tetragonal Y-Au-Bi compound YAuBi$_{2}$ (I4/mmm, no. 139) by r²SCAN+rVV10 -> mean net atomic charge of Y from Bader analysis 1.68 e, mean net atomic charge of Au from Bader analysis -0.85 e, mean net atomic charge of Bi from Bader analysis -0.42 e
tetragonal Ca-Zn-Ga compound Ca$_{2}$ZnGa$_{7}$ (P-4m2, no. 115) by DFT-r2SCAN -> mean net atomic charge of Ca from Bader analysis 1.40 e, mean net atomic charge of Zn from Bader analysis -0.13 e, mean net atomic charge of Ga from Bader analysis -0.38 e
monoclinic Pt-Cu compound Pt$_{2}$Cu$_{5}$ (C2/m, no. 12) by DFT-r2SCAN -> mean net atomic charge of Pt from Bader analysis -0.57 e, mean net atomic charge of Cu from Bader analysis 0.23 e
monoclinic sodium thallium indium sulfide Na$_{2}$TlInS$_{4}$ (P2/m, no. 10) by DFT-r2SCAN -> mean net atomic charge of Na from Bader analysis 0.86 e, mean net atomic charge of Tl from Bader analysis 1.07 e, mean net atomic charge of In from Bader analysis 1.46 e, mean net atomic charge of S from Bader analysis -1.06 e
monoclinic strontium nickel tin nitride Sr$_{2}$Ni$_{2}$Sn$_{2}$N (C2/m, no. 12) by DFT-r2SCAN -> mean net atomic charge of Sr from Bader analysis 1.40 e, mean net atomic charge of Ni from Bader analysis -0.34 e, mean net atomic charge of Sn from Bader analysis -0.36 e, mean net atomic charge of N from Bader analysis -1.40 e
monoclinic UCs$_{2}$O$_{2}$Se$_{2}$ (C2/m, no. 12) by r²SCAN+rVV10 -> mean net atomic charge of Cs from Bader analysis 0.83 e, mean net atomic charge of U from Bader analysis 2.58 e, mean net atomic charge of O from Bader analysis -1.03 e, mean net atomic charge of Se from Bader analysis -1.09 e
La2Ni6ZnGe (C2/m) by DFT-r2SCAN -> mean net atomic charge of La from Bader analysis 1.51 e, mean net atomic charge of Ni from Bader analysis -0.43 e, mean net atomic charge of Zn from Bader analysis -0.12 e, mean net atomic charge of Ge from Bader analysis -0.33 e
rhombohedral Ba-Pd-Ag-Au compound BaPdAgAu (R3m, no. 160) by DFT-r2SCAN -> mean net atomic charge of Ba from Bader analysis 1.33 e, mean net atomic charge of Pd from Bader analysis -0.51 e, mean net atomic charge of Ag from Bader analysis -0.13 e, mean net atomic charge of Au from Bader analysis -0.69 e
NpCl2F5 (P-1) by r²SCAN+rVV10 -> mean net atomic charge of Np from Bader analysis 3.03 e, mean net atomic charge of Cl from Bader analysis 0.02 e, mean net atomic charge of F from Bader analysis -0.61 e
monoclinic cesium copper manganese selenide CsCuMnSe$_{3}$ (P2$_{1}$/m, no. 11) by r²SCAN+rVV10 -> mean net atomic charge of Cs from Bader analysis 0.78 e, mean net atomic charge of Cu from Bader analysis 0.39 e, mean net atomic charge of Mn from Bader analysis 1.19 e, mean net atomic charge of Se from Bader analysis -0.79 e
CsCl-type TlLa (Pm-3m, no. 221) by DFT-r2SCAN -> mean net atomic charge of La from Bader analysis 1.25 e, mean net atomic charge of Tl from Bader analysis -1.25 e
SrSb2S4 (Cmcm) by r²SCAN+rVV10 -> mean net atomic charge of Sr from Bader analysis 1.55 e, mean net atomic charge of Sb from Bader analysis 1.31 e, mean net atomic charge of S from Bader analysis -1.04 e
Cs2SeS4 (C2/m) by r²SCAN+rVV10 -> mean net atomic charge of Cs from Bader analysis 0.81 e, mean net atomic charge of Se from Bader analysis 0.17 e, mean net atomic charge of S from Bader analysis -0.45 e
Pd5AlSe (P4/mmm) by DFT-r2SCAN -> mean net atomic charge of Pd from Bader analysis -0.31 e, mean net atomic charge of Al from Bader analysis 1.79 e, mean net atomic charge of Se from Bader analysis -0.24 e
Fe2Pd8Al (C2/m) by DFT-r2SCAN -> mean net atomic charge of Fe from Bader analysis 0.80 e, mean net atomic charge of Pd from Bader analysis -0.42 e, mean net atomic charge of Al from Bader analysis 1.77 e
MgZn2-type Os$_{2}$Dy by DFT-r2SCAN -> mean net atomic charge of Dy from Bader analysis 1.56 e, mean net atomic charge of Os from Bader analysis -0.78 e
hexagonal Tb-Ni-Pb compound Tb$_{5}$NiPb$_{3}$ (P6$_{3}$/mcm, no. 193) by DFT-r2SCAN -> mean net atomic charge of Tb from Bader analysis 1.39 e, mean net atomic charge of Ni from Bader analysis -1.50 e, mean net atomic charge of Pb from Bader analysis -1.82 e
monoclinic aluminum niobium oxide AlNbO$_{4}$ (C2/m, no. 12) by DFT-r2SCAN -> mean net atomic charge of Al from Bader analysis 2.60 e, mean net atomic charge of Nb from Bader analysis 2.86 e, mean net atomic charge of O from Bader analysis -1.37 e
hexagonal Sr-Ni-Ga compound SrNi$_{6}$Ga$_{4}$ (P-6m2, no. 187) by DFT-r2SCAN -> mean net atomic charge of Sr from Bader analysis 1.32 e, mean net atomic charge of Ni from Bader analysis -0.27 e, mean net atomic charge of Ga from Bader analysis 0.07 e
monoclinic Ni$_{2}$Sr$_{2}$As$_{2}$N (C2/m, no. 12) by DFT-r2SCAN -> mean net atomic charge of Sr from Bader analysis 1.42 e, mean net atomic charge of Ni from Bader analysis 0.19 e, mean net atomic charge of As from Bader analysis -0.91 e, mean net atomic charge of N from Bader analysis -1.40 e
triclinic C$_{20}$H$_{32}$Cl$_{2}$CuN$_{4}$O$_{12}$ (P-1, no. 2) by r²SCAN+rVV10 -> mean net atomic charge of N from Bader analysis -0.72 e, mean net atomic charge of H from Bader analysis 0.38 e, mean net atomic charge of Cu from Bader analysis 1.33 e, mean net atomic charge of C from Bader analysis 0.17 e, mean net atomic charge of O from Bader analysis -1.05 e, mean net atomic charge of Cl from Bader analysis -0.76 e
rhombohedral rubidium thallium scandium bromide RbTl$_{2}$ScBr$_{6}$ (R-3, no. 148) by r²SCAN+rVV10 -> mean net atomic charge of Rb from Bader analysis 0.85 e, mean net atomic charge of Tl from Bader analysis 0.71 e, mean net atomic charge of Sc from Bader analysis 1.93 e, mean net atomic charge of Br from Bader analysis -0.70 e
orthorhombic Na$_{2}$DyMoO$_{8}$P (Ibca, no. 73) by DFT-r2SCAN -> mean net atomic charge of Na from Bader analysis 0.91 e, mean net atomic charge of Dy from Bader analysis 2.29 e, mean net atomic charge of Mo from Bader analysis 2.71 e, mean net atomic charge of P from Bader analysis 3.88 e, mean net atomic charge of O from Bader analysis -1.34 e
orthorhombic barium phosphide Ba$_{4}$P (Fdd2, no. 43) by r²SCAN+rVV10 -> mean net atomic charge of Ba from Bader analysis 0.50 e, mean net atomic charge of P from Bader analysis -2.00 e